r2SCAN meta-GGA run on AlN, Ge_Al-Li_Al, charge -1, atom: N with 1 Ge at 1.82 Å, 2 Al at 1.85 Å and 1 Li at 2.06 Å, 1.8 Å from the defect finished: Bader charge of N (ground state) = -2.06 e, change in the Bader charge of N (from the perfect crystal) = 0.35 e
r2SCAN meta-GGA run on GaN, Al_Ga-Sn_Ga, charge +1, atom: N with 1 Al at 1.91 Å, 2 Ga at 1.98 Å and 1 Sn at 2.05 Å, 1.9 Å from the defect finished: Bader charge of N (ground state) = -1.77 e, change in the Bader charge of N (from the perfect crystal) = -0.16 e
r2SCAN on r2SCAN+rVV10 geometries run on clean TiN(100), surface N atom (bonded to 5 Ti, and to Si of the adsorbate; 0.4 Å above the adsorbate-free surface's top heavy atom) beside intact adsorbed SiBr4, coverage 0.86 × 10¹⁴ cm⁻² (remark: partly dissociated, with a bond stretched by over 18%; at best metastable, as a reacted form is lower) finished: Bader charge of N (ground state) = -1.99 e, Bader charge of N (with the core hole, counting its charge) = -1.62 e
r2SCAN on r2SCAN+rVV10 geometries run on monoclinic HfO2(-111) fluorinated to 18.3 F atoms/nm², N atom (bonded to H and 2 C, and to Hf of the surface) of intact adsorbed HNMe2, coverage 0.76 × 10¹⁴ cm⁻² (remark: the surface is metastable, as it has a lower form; a bond of the surface opens) finished: Bader charge of N (ground state) = -1.19 e, Bader charge of N (with the core hole, counting its charge) = -1.19 e, adsorbate's gain of Bader electrons with the core hole (which overstates the charge transfer) = 0.18
r2SCAN on r2SCAN+rVV10 geometries run on bare Ti(0001), N atom (in H3N2; bonded to H and N, and to 3 Ti of the surface) of the adsorbed product of the step N2H4 → NHNH2* + H* (N2H4 dissociates at a bond to H), coverage 0.84 per nm² (remark: the product may have lower forms) finished: Bader charge of N (ground state) = -1.08 e, Bader charge of N (with the core hole, counting its charge) = -1.02 e, adsorbate's gain of Bader electrons with the core hole (which overstates the charge transfer) = 0.56
r2SCAN meta-GGA run on HfB2 (space group P6/mmm), interstitial N diffusion, highest-energy transition state of (001) in-plane migration, N neighboring 1 B finished: Bader charge of N = -1.88 e, Bader volume of N = 8.8 Å³
r2SCAN on r2SCAN+rVV10 geometries run on hydroxylated monoclinic ZrO2(-111), with 4.5 bridging OH per nm², N atom (bonded to 3 C, and to Zr of the surface) of intact adsorbed NEt3, coverage 0.75 per nm² finished: Bader charge of N (ground state) = -1.14 e, Bader charge of N (with the core hole, counting its charge) = -1.13 e, adsorbate's gain of Bader electrons with the core hole (which overstates the charge transfer) = 0.13
r2SCAN on r2SCAN+rVV10 geometries run on bare β-Si3N4(0001), surface N atom (bonded to 3 Si, and to Si of the adsorbate; 1.5 Å below the adsorbate-free surface's top heavy atom) beside reacted Si2Cl6 (split into Cl4Si2 (on N and Si) and 2 × Cl (on Si)), coverage 0.67 per nm² (remark: the surface is metastable, as it has a lower form; other products may be lower) finished: Bader charge of N (ground state) = -2.33 e, Bader charge of N (with the core hole, counting its charge) = -1.77 e